First-principles data

HSE06 ΔSCF on r2SCAN geometries gives an In atom (neighbours O at 2.09, 2.17, 2.17, 2.23 and 2.53 Å; H at 1.86 Å; nearest metal Zn at 3.01 Å; 1.86 Å from the defect) at an O vacancy holding one H (charge +1; as H on metal; the missing O was bonded to 2 In and 1 Zn; nearest metals In at 2.1 Å, In at 2.1 Å, Zn at 2.3 Å, Ga at 2.9 Å and Zn at 3.1 Å) in non-crystalline InGaZnO₄ (remark: not checked against measurements; a learned potential made the glass; the structure isn't a minimum in HSE06; without the cell's charged background, about 0.2 eV higher per unit of positive charge) an In 3d chemical shift in binding energy, referenced to the average of all In sites in the defect-free film of 0.21 eV.
LAK ΔSCF on r2SCAN geometries predicts that an In atom (with a share of the trapped electrons; neighbours O at 2.15, 2.17 and 2.36 Å; nearest metal Ga at 2.69 Å; 3.96 Å from the defect) at interstitial H (charge -1; as a hydroxyl; nearest metals Zn at 2.5 Å, Ga at 2.5 Å, In at 2.7 Å, Ga at 2.8 Å and Ga at 2.8 Å) in amorphous indium gallium zinc oxide with an atomic ratio of In:Ga:Zn = 2:2:1 (remark: not checked against measurements; a learned potential made the glass; metals trap two of the electrons, and in HSE06 such forms are almost never as stable as charge +1; without the cell's charged background, about 0.2 eV higher per unit of positive charge) has an In 3d chemical shift in binding energy, referenced to the average of all In sites in the defect-free film of 0.02 eV.